Calculations on the reaction NH2* → NH2(g) (desorption of a radical) at a surface Si atom at a step's edge on 4H-SiC(000-1) with single-bilayer steps and hydrogen passivation everywhere but the reaction site (neighbouring Si capped by H, 2.62 nm² simulation cell) with rev-vdW-DF2//r2SCAN+rVV10 (remark: not checked against measurements) yield a desorption energy of 4.47 eV.
With RPBE//rev-vdW-DF2, we obtain for BF₂(ads) on Ir(111) (remark: the same calculation in rev-vdW-DF2 missed its lab check) a formation energy (against HF(g), BH3(g) and H2(g)) of -3.14 eV.
With DFT-r2SCAN, we obtain for wurtzite Ga₀.₇₅Sc₀.₂₅N alloyed with In at 12.5% of the cation sites (fully relaxed Ga₃₀Sc₁₂In₆N₄₈ supercell, one special quasi-random structure) (remark: not checked against measurements) a static permittivity perpendicular to c (at fixed strain) of 10.71 and a static permittivity along c (at fixed strain) of 12.87.
Calculations on Al-substituted 3C-SiC (F-43m, 1.56% of the Si sublattice, dopant concentration 7.6×10²⁰ cm⁻³) (neutral dopants in a periodic supercell, undoped r2SCAN lattice parameters, without SOC) with DFT-r2SCAN (remark: not checked against measurements) yield a Fermi level below the valence band edge (undoped host with as many holes in rigid bands) of 0.096 eV and a density of states at the Fermi level (undoped host with as many holes in rigid bands) of 1.1e+22 per eV per cm³.
Calculations on a substitutional Zn impurity neighboring a substitutional Ga impurity in diamond cubic Si (charge -1, atom: Ga with 3 Si at 2.37 Å and 1 Zn at 2.88 Å, part of the defect) with PBEsol ΔSCF on r2SCAN geometries (remark: such values missed their lab check, which had only other elements; one k-point can split like atoms by about 0.3 eV; less sure, as charge may have moved towards the hole) yield a core-level Ga 2p binding-energy shift (relative to Ga on Si's site at charge -1) of 0.59 eV.
With harmonic transition-state theory on optB88-vdW//rev-vdW-DF2, we obtain for CH₂CHCH₂_ad → CH₂CCH₂_ad + H_ad on RhSi(011) (MnP-type, Si-terminated, axes b < a < c) (remark: the same calculation in rev-vdW-DF2 missed its lab check on barriers) a log10 of the forward rate constant in s⁻¹ (200 °C) of -0.5, a log10 of the forward rate constant in s⁻¹ (300 °C) of 1.8, a log10 of the forward rate constant in s⁻¹ (400 °C) of 3.4 and a log10 of the backward rate constant in s⁻¹ (300 °C, per site at unit coverages) of 5.4.
Calculations on the reaction HfI3* + F* + HI(g) → HfI4* + HF(g) at a top Hf atom (originally bonded to 5 F and 1 O) on F-covered amorphous HfO₂ (6.7 F atoms/nm²) (in-plane supercell area: 1.19 nm2) with rev-vdW-DF2//r2SCAN+rVV10 (remark: not checked against measurements; a state may be metastable; one patch of a glass that a learned potential made; the surface is metastable, as it has a lower form) yield a reaction energy of the ligand's uptake of 0.29 eV.
Calculations on gaseous SnH3⁻ (singlet, anion of: tin trihydride) with ωB97X-D3(BJ) yield a Hirshfeld charge on the Sn atom of -0.41 e and a Hirshfeld charge on each H atom of -0.20 e.
With scalar-relativistic LDA, we obtain for a free pair of neutral nickel and cadmium atoms (lowest-lying state found, measured from the free-atom dissociation limit) (remark: not checked against measurements) an interaction energy (0.3 Å apart) of 8443.0 eV, an interaction energy (0.35 Å apart) of 5675.7 eV, an interaction energy (0.4 Å apart) of 3942.6 eV, an interaction energy (0.45 Å apart) of 2839.6 eV, an interaction energy (0.5 Å apart) of 2057.4 eV and an interaction energy (0.6 Å apart) of 1075.7 eV.
Calculations on the gas-phase dissociative ionization e⁻ + HfH(NMe2) → Hf(NMe2) + H⁺ + 2 e⁻ with B2GP-PLYP-D3(BJ)//ωB97X-D3(BJ) (remark: not checked against measurements; the spin-orbit correction may lower a closed shell slightly too much) yield a thermochemical threshold energy at 0 K of 16.42 eV.
With CCSD(T) with measured sublimation enthalpies, we obtain for the reaction Ru(chd)(CO)3(g) + 3/2 O2(g) → Ru(s) + C6H6(g) + 3 CO2(g) + H2(g) (chd: 1,3-cyclohexadiene) a reaction enthalpy at 298 K of -7.14 eV.
With scalar-relativistic r2SCAN, we obtain for a free pair of neutral neon and sulfur atoms (lowest-lying state found, measured from the free-atom dissociation limit) (remark: not checked against measurements) an interaction energy (0.35 Å apart) of 1055.7 eV, an interaction energy (0.4 Å apart) of 768.1 eV, an interaction energy (0.45 Å apart) of 581.5 eV, an interaction energy (0.5 Å apart) of 453.0 eV, an interaction energy (0.6 Å apart) of 264.3 eV and an interaction energy (0.7 Å apart) of 150.0 eV.
With r2SCAN+rVV10, we obtain for strontium-doped tetragonal ZrO₂ (space group P42/nmc) with Sr on 3.12% of its cation sites and compensating vacancies on 1.56% of its O sites (film constrained in plane to the (001) net of the polar phase, biaxially strained by -1%, own lowest-energy orientation, alloy modeled by one Zr₃₁SrO₆₃ SQS) a mean Bader charge of Sr of 1.59 e, a mean Bader charge of Zr of 2.69 e and a mean Bader charge of O of -1.35 e.
Calculations on HfO₂, tetragonal, S.G. P42/nmc, 6.25% of cation sites occupied by Ce (film constrained in plane to the (111) net of the polar phase, biaxially strained by -2%, own lowest-energy orientation, alloy modeled by one Hf₃₀Ce₂O₆₄ SQS) with DFT-PBEsol (remark: not checked against measurements; the tetragonal cell is distorted, and is tetragonal only on average) yield a mean optical permittivity of 5.17.
With transition-state theory on rev-vdW-DF2//r2SCAN+rVV10, we obtain for MoCl5 adsorbed on a full inhibitor layer of bis(dimethylamino)dimethylsilane (bound by SiMe2(NMe2)2 + 2 H* → SiC4H13N* + C2H7N; 2.0 per nm²), less one molecule per cell, on model native oxide of W: a-WO₃, 4.1 OH nm⁻² (1.46 nm² periodic slab, gas held at 10 Pa) (remark: not checked against measurements; one patch of a glass that a learned potential made; with estimated vibrations) a log10 of the equilibrium fractional coverage by the intact molecule, ignoring reactions (400 °C) of -2.0.
With rev-vdW-DF2//r2SCAN+rVV10, we obtain for the reaction SiH4(g) → SiH3* + H* (dissociative adsorption; SiH3 goes to the N atom and H to the Al atom) at two bonded surface atoms (bare Al and bare N) on bare AlN(10-10) surface (1.23 nm² simulation cell) (remark: not checked against measurements) an adsorption energy before reaction (negative if bound) of -0.47 eV and a reaction energy (from the separated reactants to the product) of -2.38 eV.
With CCSD(T)//ωB97X-D3(BJ), we obtain for the gas-phase dissociative electron attachment e⁻ + NiS → Ni + S⁻ (remark: not checked against measurements; some of this molecule's thresholds have a large triples correction) a thermochemical threshold energy at 0 K of 1.45 eV.
Calculations on an In atom (neighbours O at 2.07, 2.10, 2.13, 2.15, 2.27 and 2.53 Å; nearest metal Zn at 3.10 Å) in In-Ga-Zn oxide (amorphous, 2:3:1 metal atomic ratio) (no defects, quench #1) with LAK ΔSCF on r2SCAN geometries (remark: not checked against measurements; a learned potential made the glass) yield a core-level In 3d binding-energy shift (relative to its element's mean in the defect-free film) of -0.50 eV.
Calculations on single K atom on freestanding 1H-WSe₂ monolayer with two adjacent Se vacancies in the top Se layer with rev-vdW-DF2 on r2SCAN+rVV10 geometries (remark: the same calculation in r2SCAN+rVV10 missed its lab check) yield a binding energy (at its deepest site, against the free atom, positive if bound) of 2.15 eV, an energy relative to the free atom (at the transition state for passing through) of 5.68 eV, an energy relative to an adatom on the pristine sheet (at its deepest site) of -1.26 eV and an energy relative to an adatom on the pristine sheet (at the transition state for passing through) of 6.57 eV.
With ωB97M-V//ωB97X-D3(BJ), we obtain for the capture of a free electron by vapor-phase SiF(NH₃) with dissociation to SiF⁻ + NH₃ (remark: not checked against measurements) a thermochemical threshold energy at 0 K of -0.01 eV.
With RPBE//rev-vdW-DF2, we obtain for an adlayer of Cp on Si-terminated C49-TiSi2(021) (axes a < c < b) (periodic surface cell of 1.36 square nanometres) (remark: not checked against measurements) a mean formation energy per adsorbate (0.7 per nm², against CH4(g) and H2(g)) of 6.79 eV, a mean formation energy per adsorbate (1.5 per nm², against CH4(g) and H2(g)) of 6.82 eV, a mean formation energy per adsorbate (2.2 per nm², against CH4(g) and H2(g)) of 6.93 eV, a mean formation energy per adsorbate (2.9 per nm², against CH4(g) and H2(g)) of 6.95 eV, a mean formation energy per adsorbate (4.4 per nm², against CH4(g) and H2(g)) of 7.25 eV and a mean formation energy per adsorbate (5.2 per nm², against CH4(g) and H2(g)) of 7.57 eV.
With DFT-HSE06, we obtain for O₂-substituted 1T-PtS₂ single layer, O₂ on the S sublattice, free-standing (remark: a hybrid suits the metal reservoir poorly; a lower bound, as the guest's own compounds aren't counted; not checked against measurements) a formation energy when neutral (Pt-rich, with O from O2 gas) of -1.02 eV and a formation energy when neutral (S-rich, with O from O2 gas) of -0.30 eV.
With ωB97X-D3(BJ), we obtain for gaseous C5Me5 (name: pentamethylcyclopentadienyl radical) a shortest C-H bond length of 1.099 Å, a longest C-H bond length of 1.104 Å, a shortest C-C bond length of 1.370 Å and a longest C-C bond length of 1.504 Å.
Calculations on Si vacancy in VSi2 (P6222) with DFT-r2SCAN (remark: this method missed its lab check on diffusion in compounds) yield a migration barrier (in the basal plane) of 0.62 eV, an activation energy of diffusion, formation plus migration (in the basal plane, stoichiometric crystal at 300 °C) of 2.78 eV, a migration barrier (along c) of 0.81 eV and an activation energy of diffusion, formation plus migration (along c, stoichiometric crystal at 300 °C) of 2.97 eV.
Calculations on the gas-phase dissociation Al(NMe2)2⁺ → Al(NMe2) + NMe2⁺ with ωB97M-V//ωB97X-D3(BJ) (remark: not checked against measurements; a ground state's spin is unsure; the ion is taken intact, though it has a lower isomer) yield a dissociation energy at 0 K of 4.48 eV.
With DD-RSH-CAM, we obtain for Ge substituting for W in 2H-WSe₂ (remark: a lower state may be missing) a transition level above valence band (+1/0) of 0.18 eV, a transition level below conduction band (+1/0) of 1.33 eV, a transition level above valence band (0/-1) of 0.44 eV and a transition level below conduction band (0/-1) of 1.07 eV.
Calculations on a regular Si-Si bond site in the near-interface region of SiO₂ on (001)-oriented Si₀.₇₅Ge₀.₂₅ pseudomorphically strained to Si (1.6 Å into the Si0.75Ge0.25 from interface 1, total charge 0, reaction: Si-Si + NH3 → Si-NH2 + H-Si) with HSE06 + transition-state theory with a kT/h prefactor (remark: one path at one site in one model; the bonds that change differ from those named; the start differs between HSE06 and r2SCAN; not checked against measurements) yield a log10 of the zero-point-corrected forward rate per second (at 125 °C) of -18.4 and a log10 of the zero-point-corrected forward rate per second (at 400 °C) of -5.4.
Calculations on an ordered alloy with Be on 1 of 8 Ga sites in GaN (P63mc) (wurtzite structure, neutral Ga7BeN8 cell of symmetry P3m1) with DFT-r2SCAN yield a mean lattice constant a (of the host's cell) of 3.143 Å, a mean lattice constant c (of the host's cell) of 5.124 Å and a volume change per Be atom (from the pure host) of -7.4 Å³.
Calculations on the reaction NH* + O* → OH* + N* on Si-terminated hexagonal MoSi2(10-11) with rev-vdW-DF2 (remark: not checked against measurements) yield a reaction energy (each species adsorbed separately) of 0.86 eV.
With DFT-r2SCAN, we obtain for an O atom (bonded to 4 In; 3.94 Å from the defect) at interstitial H (charge -1; as H on metal; nearest metals In at 1.8 Å, In at 1.9 Å, Ga at 2.8 Å, Ga at 3.2 Å and In at 3.5 Å) in amorphous In-Ga oxide (In:Ga = 3:1) (remark: not checked against measurements; a learned potential made the glass; usually not the lowest form at this charge; without the cell's charged background, about 0.2 eV higher per unit of positive charge; with the core hole its sign may differ) an initial-state O 1s binding-energy shift (relative to its element's mean in the defect-free film) of -0.13 eV and an initial-state O 1s binding-energy shift (relative to the same atom without the defect) of -0.32 eV.
Calculations on a shorted capacitor of wurtzite AlN (0001) between Al(111) electrodes (6 cation planes thick, fcc Al strained to fit the film, abrupt single-domain model) with HSE06 band edges on the r2SCAN+rVV10 line-up (remark: this method missed its lab check; the film is so thin that its interfaces distort its middle; an electrode reconstructed) yield an electron barrier (interface that the polarization points away from) of 2.35 eV, an electron barrier (interface that the polarization points toward) of 2.45 eV, a hole barrier (interface that the polarization points away from) of 3.32 eV and a hole barrier (interface that the polarization points toward) of 3.22 eV.
Calculations on the aqueous conversion of [TaF4(OH)2]⁻ (octahedral, singlet) to [TaOF4(H2O)]⁻ (octahedral, singlet) (mass-balanced with liquid-phase water) with r2SCAN-D4/SMD//B3LYP-D4 with no outer waters (remark: not checked against measurements) yield a standard Gibbs energy change at 25 °C of 11.5 kJ/mol.